{"compound": "clean Si(111)-2×2 with adatoms", "system": "band of the bend of SiH bonded to four Si (2 modes per cell) at the reacting site after the step BH3(g) → BH2* + H* (at an adatom and the nearest rest atom (bare Si and bare Si)), 1.5 nm² cell", "method": "r2SCAN+rVV10", "remark": "the product may have lower forms", "harmonic wavenumber of the band's lowest mode [cm-1]": 570, "harmonic wavenumber of the band's highest mode [cm-1]": 576}
{"compound": "α-cristobalite SiO2(101) with a single-silanol density of 4.9 nm⁻²", "system": "band of the bend of OH bonded to Si (mixed with the Si-O stretch of OH bonded to Si; the higher in wavenumber of 2 such; 4 modes per cell) at the reacting site after the step Hf-O-H* + HfCl4 → Hf-O-HfCl3* + HCl (earlier: HfCl4 binds at O-H and loses Cl as HCl, then H2O replaces the grafted group's Cl with OH, releasing HCl (three times)), 1.6 nm² surface cell", "method": "r2SCAN+rVV10", "remark": "such values missed their lab check in r2SCAN+rVV10; the product may have lower forms", "harmonic wavenumber of the band's lowest mode [cm-1]": 906, "harmonic wavenumber of the band's highest mode [cm-1]": 930, "harmonic wavenumber (as seen by a field normal to the surface) [cm-1]": 928, "harmonic wavenumber (as seen by a field parallel to the surface) [cm-1]": 917}
{"compound": "β-Si3N4(0001) with 6.0 NH2 and 6.0 NH per nm²", "system": "band of the bend of NH bonded to two Si (2 modes per cell) at the reacting site before the step N-H* + SiH2I2 → N-SiH2I* + HI, 1.5 nm² cell", "method": "r2SCAN+rVV10", "remark": "such values missed their lab check in r2SCAN+rVV10", "harmonic wavenumber of the band's lowest mode [cm-1]": 1206, "harmonic wavenumber of the band's highest mode [cm-1]": 1220, "harmonic wavenumber (as seen by a field normal to the surface) [cm-1]": 1220, "harmonic wavenumber (as seen by a field parallel to the surface) [cm-1]": 1210}